First-principles data

Formula	Symmetry	Case	Theory	Remark	Quadrupole coupling eQVzz/h of ²⁷Al [MHz]	Net spin on the atom (in its Voronoi cell) [electrons]
alpha-Al2O3	R-3c	interstitial Ir, charge -2, spin 1/2, about C1 symmetry, nucleus: Al with 6 O at 1.84 to 1.99 Å, 4.37 Å from the atom with the most spin	PBEsol on HSE06 geometries	a lower, rearranged state exists	-4.58	0.013
2H-AlN	-	pair made of Hf incorporated on the Al sublattice and C incorporated on the N sublattice (Hf_Al–C_N), charge -1, spin 1/2, about Cs symmetry, nucleus: Al with 4 N at 1.85 to 1.91 Å, 5.29 Å from the atom with the most spin	DD-PBE0 on HSE06 geometries	-	2.44	0.012